Simulation summary

We ran DFT (PBEsol) on the (101) surface plane of rutile VO2 in P42/mnm, #136 (slab thickness = 4.8 Å) and found that its near-Fermi-level density of states (DOS, window half-width ≈ 0.2 eV) is 0.235 states/eV per atom, its spin polarization near the Fermi level is 98.13 % and its maximum spin magnetic moment on a single atom is 0.822 μB.
When the (100) surface plane of monoclinic In2GaTe3 in C2/m, #12 (slab thickness = 19.2 Å) is calculated with DFT (r2SCAN), the near-Fermi-level density of states (DOS, window half-width ≈ 0.2 eV) is 0.382 states/eV per atom.
We ran TASK on a (100) film of IrCu (roughly 11 Å in thickness, corresponding to a {111} face of the cubic parent) and found that its near-Fermi-level density of states (DOS, window half-width ≈ 0.2 eV) is 1.122 states/eV per atom.
We ran r²SCAN+SOC on the (11-20) surface of InSnSb in P3m1 (4.3 Å film) and found that its near-Fermi-level density of states (DOS, window half-width ≈ 0.2 eV) is 0.169 states/eV per atom.
When the (101) surface plane of tetragonal RhSn2 in I4/mcm, #140 (slab thickness = 6.4 Å) is calculated with hybrid DFT (HSE06), the near-Fermi-level density of states (DOS, window half-width ≈ 0.2 eV) is 0.316 states/eV per atom.
When the (001) surface plane of orthorhombic LuSn2 in Cmcm, #63 (slab thickness = 8.5 Å) is calculated with DFT (r2SCAN), the near-Fermi-level density of states (DOS, window half-width ≈ 0.2 eV) is 0.518 states/eV per atom.
When the (010) surface plane of orthorhombic Sc3Cu in Immm, #71 (slab thickness = 7.1 Å) is calculated with DFT (LDA), the near-Fermi-level density of states (DOS, window half-width ≈ 0.2 eV) is 1.949 states/eV per atom.
When a (10-10) film of LaRhGa (thickness ≈ 12 Å, indices referred to the ordered cell, Nd substituted for the outermost La) is calculated with DFT (PBEsol), the near-Fermi-level density of states (DOS, window half-width ≈ 0.2 eV) is 1.098 states/eV per atom, the spin polarization near the Fermi level is 38.43 % and the maximum spin magnetic moment on a single atom is 3.309 μB.
When monoclinic Rh4Co in C2/m, #12 is calculated with EV93, the near-Fermi-level density of states (DOS, window half-width ≈ 0.2 eV) is 1.310 states/eV per atom, the spin polarization near the Fermi level is -6.06 % and the maximum spin magnetic moment on a single atom is 1.820 μB.
We ran BEEF-vdW on a (001) film of LaZn2In (about 8 Å thick (on the ordered crystal's own axes)) and found that its near-Fermi-level density of states (DOS, window half-width ≈ 0.2 eV) is 0.658 states/eV per atom.
We ran DFT (PBEsol) on CuClI in P-1 and found that its near-Fermi-level density of states (DOS, window half-width ≈ 0.2 eV) is 0.542 states/eV per atom.
When the (110) surface plane of tetragonal La2AsTe in P4/mmm, #123 (slab thickness = 6.3 Å) is calculated with DFT (r2SCAN), the near-Fermi-level density of states (DOS, window half-width ≈ 0.2 eV) is 0.505 states/eV per atom.
When the (010) surface of MoRuNi in P21/m (8.4 Å film) is calculated with DFT (r2SCAN), the near-Fermi-level density of states (DOS, window half-width ≈ 0.2 eV) is 1.058 states/eV per atom.
When the (101) surface plane of tetragonal CoAuSn4 in P4/mmm, #123 (slab thickness = 3.7 Å) is calculated with DFT (PBEsol) (remark: doubtful), the near-Fermi-level density of states (DOS, window half-width ≈ 0.2 eV) is 0.859 states/eV per atom.
When a (010) film of AgIn5 (about 13 Å thick, with Ga for the outermost In) is calculated with DFT (r2SCAN) (remark: doubtful), the near-Fermi-level density of states (DOS, window half-width ≈ 0.2 eV) is 0.400 states/eV per atom.
When the (110) surface plane of tetragonal AuCu4 in I4/mmm, #139 (slab thickness = 7.7 Å) is calculated with HSE12s, the near-Fermi-level density of states (DOS, window half-width ≈ 0.2 eV) is 0.228 states/eV per atom.
When the (101) surface plane of tetragonal Mg4GaSn in P4/mmm, #123 (slab thickness = 7.6 Å) is calculated with DFT (r2SCAN), the near-Fermi-level density of states (DOS, window half-width ≈ 0.2 eV) is 0.533 states/eV per atom.
When the (0001) surface plane of hexagonal Zn4Al3 in P63/m, #176 (slab thickness = 9.2 Å) is calculated with HSEsol, the near-Fermi-level density of states (DOS, window half-width ≈ 0.2 eV) is 0.299 states/eV per atom.
When a (110) film of Hf4C3N (approx. thickness: 11 Å, orientation: {100} (parent cubic basis), substitution: Si for outermost C) is calculated with HSEsol, the near-Fermi-level density of states (DOS, window half-width ≈ 0.2 eV) is 0.200 states/eV per atom.
When the (100) surface plane of orthorhombic TiW3N4 in Imm2, #44 (slab thickness = 4.3 Å) is calculated with r²SCAN+D3(BJ), the near-Fermi-level density of states (DOS, window half-width ≈ 0.2 eV) is 0.786 states/eV per atom.
When the (100) surface plane of tetragonal YPdAuAg in I-4m2, #119 (slab thickness = 6.2 Å) is calculated with DFT (r2SCAN), the near-Fermi-level density of states (DOS, window half-width ≈ 0.2 eV) is 0.719 states/eV per atom.
When the (11-20) surface plane of trigonal ordered Ga0.5Al0.5As in P-3m1, #164 (slab thickness = 11.2 Å) is calculated with DFT (LDA), the near-Fermi-level density of states (DOS, window half-width ≈ 0.2 eV) is 0.287 states/eV per atom.
We ran r²SCAN+rVV10 on the (11-20) surface plane of rhombohedral YNi4ZnSn2 in R-3m, #166 (slab thickness = 6.3 Å) (remark: doubtful) and found that its near-Fermi-level density of states (DOS, window half-width ≈ 0.2 eV) is 0.574 states/eV per atom.
We ran r²SCAN+rVV10 on tetragonal Ba4Ga in I4/m, #87 and found that its near-Fermi-level density of states (DOS, window half-width ≈ 0.2 eV) is 0.828 states/eV per atom.